First-principles data

- monoclinic MnPS (P21/c): r2SCAN shear modulus G 83.2 GPa, Young's modulus E 199 GPa, ν 0.20, mass density 4.37 g/cm3, bulk modulus −V(∂P/∂V) 105 GPa, universal elastic anisotropy (A_U) 0.97
- monoclinic Ga3Mn2Ti4C3 (C2/c): r2SCAN computed band gap 0.00 eV
- YRhSb2 (P4/nmm): r2SCAN m(Rh) 0.35 μ_B
- CsLiThO3 (Cmcm): r2SCAN effective mass of electrons along the crystallographic a axis 0.88 m0, conduction-band effective mass along c 1.7 m0, electron effective mass along the b axis 11 m0